Simulation summary

formula, symmetry, case, method, remark, result
Ta2N (ditantalum nitride), "P-31m, trigonal", "Co(Ta), rich limits from the elemental reference phases or the onset of spontaneous vacancy formation, neglecting secondary compound phases", optB86b-vdW on r2SCAN geometries, not checked against measurements, "solution energy of Co under Ta-rich conditions, relative to bulk Co 2.35 eV; solution energy of Co under N-rich conditions, relative to bulk Co 0.81 eV"
the reaction CH3NCH2* → CH3NCH* + H* on Al/Sc-terminated Al3Sc(111), -, -, optB88-vdW//rev-vdW-DF2, not checked against measurements, "reaction energy relative to isolated adsorbed species, without coadsorbate interactions 0.07 eV"
rock-salt magnesium oxide, -, "Cd(Mg), neutral charge state", DFT-PBEsol, -, separation between the cadmium atom and each of its 6 nearest oxygen atoms 2.22 Å; k_stretch(Cd–O) for the 6 nearest O atoms 5.3 eV/Å²
F-43m 3C-SiC with Sb impurities filling 3.7% of the C sites (N_Sb = 1.8×10²¹ cm⁻³), -, "neutral dopants in a periodic supercell, undoped r2SCAN lattice parameters, without SOC", HSE06 on r2SCAN geometries, not checked against measurements, EF − EC (undoped host with the same number of electrons in jellium) 0.745 eV
a 5-atom Ru cluster on bare NiAl(110), -, lowest flat-lying form, r2SCAN+rVV10, -, "shortest Ru-Ru distance in the cluster 2.33 Å; shortest distance to a surface Ni atom 2.41 Å; net Bader charge of the cluster -2.99 e; μ_spin(cluster), Hirshfeld 4.6 Bohr magnetons; energy to detach the cluster from the support with its shape held frozen (positive if bound) 13.46 eV"
ordered Hf0.5Zr0.5O2, "Cmmm, orthorhombic", "Br(O), Wyckoff site 4g with 1 Hf and 2 Zr neighbors at an average distance of 2.10 Å", r2SCAN with HSE06 band edges + a polaron self-interaction correction, the host's gap may be too narrow; this method missed its lab check, (0/+1) thermodynamic transition level above the valence band edge 4.64 eV; (0/+1) thermodynamic transition level below the conduction band edge 0.66 eV
pair of neutral F and V atoms in vacuum, -, "lowest-lying state found, taken as positive with the positive pole at V", scalar-relativistic r2SCAN, -, dipole moment μ at an interatomic distance of 0.4 Å 1.78 D; dipole moment μ at an interatomic distance of 0.45 Å 1.36 D; dipole moment μ at an interatomic distance of 0.5 Å 0.22 D; dipole moment μ at an interatomic distance of 0.6 Å 0.18 D; dipole moment μ at an interatomic distance of 0.7 Å -1.23 D; dipole moment μ at an interatomic distance of 0.8 Å -2.50 D
"TiN(111) terminated by a full O overlayer where the next N plane would sit, with one H per three O", -, "trimethoxy(propyl)silane adsorbed, supercell area of 0.93 nm²", r2SCAN+rVV10, not checked against measurements; includes a surface proton's move, E_ads of the molecule (negative = bound) -1.26 eV